Simulation summary

compound & space group & method & remark & ΔE_mix vs. Pmc21 Cu2ZnSnS4 and Pmc21 Ag2ZnSnS4 [meV atom⁻¹] \\
\hline
CuAgZnSnS4 & P2_1 & r2SCAN-L & doubtful: it includes the strain energy of another functional's geometry & 2.689 \\